First-principles data

- CaZrO3 [P4mm]: LDA electron effective mass m* 0.63 mₑ
- CdHgS4Zn2 [Cm, no. 8]: vdW-DF electron effective mass m* 0.11 mₑ
- GeMgO2 [P4mm, no. 99], pressure: 3 GPa: LDA electron effective mass m* 0.86 mₑ
- GeSi2O6 [C2], +2.4% uniaxial strain along [001]: LDA electron effective mass m* 0.52 mₑ
- BaO6PbZr2 [P4mm, no. 99]: PBEsol electron effective mass m* 0.51 mₑ
- MgCdZn2O4 [Amm2], +0.8% uniaxial strain along [010]: PBEsol electron effective mass m* 0.17 mₑ
- ClLi4N [R-3m, no. 166]: PBE electron effective mass m* 0.40 mₑ
- HfO6Pb2Ti [P4/mmm, no. 123], pressure: 3 GPa: r2SCAN (remark: doubtful) electron effective mass m* 0.79 mₑ
- AgRb5Te3 [P-62m, no. 189], pressure: 1 GPa: LDA electron effective mass m* 0.20 mₑ
- Al2Ga2O8Si [C2/m, no. 12], uniaxial [100] strain of -0.8%: LDA electron effective mass m* 0.38 mₑ
- HfO8Si2Ti [Pmmm, no. 47], -4.5% (010) biaxial strain, out-of-plane dimension fixed: r2SCAN electron effective mass m* 0.73 mₑ
- O6Si2Sn [C2, no. 5]: PBE electron effective mass m* 0.59 mₑ
- Na2La2Zr3O10 [I4/mmm]: PBEsol electron effective mass m* 1.02 mₑ
- LiNaNb2O6 [R3, no. 146], uniaxial [0001] strain of +1.5%: PBE (remark: doubtful: the result may have an error that comes from the set-up or the analysis) electron effective mass m* 1.27 mₑ
- Y2PbSnO6 [R32]: PBEsol electron effective mass m* 4.35 mₑ
- Mo2S3Se, sheet, uniaxial Δa/a0 = -2.4%, with a the shortest lattice vector: LDA (remark: doubtful) electron effective mass m* 0.65 mₑ
- rock salt HNa: PBEsol electron effective mass m* 0.46 mₑ
- InGa5Te6, sheet, -1.2% biaxial strain in its plane: LDA electron effective mass m* 0.38 mₑ
- Ba2O9PbSn3 [P4/mmm, no. 123], pressure: 10 GPa: r2SCAN electron effective mass m* 0.27 mₑ
- CdPbTe2 [P3m1, no. 156]: PBEsol electron effective mass m* 0.30 mₑ
- In2N4ScY [Cm, no. 8], +3% shear deformation between [001] and [010]: GLLB-SC electron effective mass m* 0.19 mₑ
- Al3As7Ga3In [Cm, no. 8], in the unit cell of InGa3Al3P7: rSCAN (remark: doubtful) electron effective mass m* 0.32 mₑ
- wurtzite BeO [P63mc]: r2SCAN electron effective mass m* 0.57 mₑ
- Ni2GeO4 [Fd-3m], +0.75% biaxial strain in the (001) plane: r2SCAN (remark: doubtful) electron effective mass m* 0.35 mₑ
- InN4Sc3 [C2/m, no. 12], uniaxial [001] strain of +1.5%: PBE electron effective mass m* 0.41 mₑ
- Hf3S4Se2 [P3m1]: PBE+D3(BJ) electron effective mass m* 0.54 mₑ
- AlBiSe3 [R3c, no. 161]: PBE electron effective mass m* 0.96 mₑ
- GaInO3 [R-3, no. 148], +1.2% biaxial strain parallel to (0001): PBE electron effective mass m* 0.17 mₑ
- YTaO4 [P-4m2]: AM05 (remark: doubtful) electron effective mass m* 0.65 mₑ
- HfTiS4 [Pmmn]: PBEsol electron effective mass m* 1.28 mₑ
- MoS2, sheet: PBE electron effective mass m* 0.45 mₑ
- HfMg4N4 [P-43m, no. 215]: r²SCAN+rVV10 electron effective mass m* 0.44 mₑ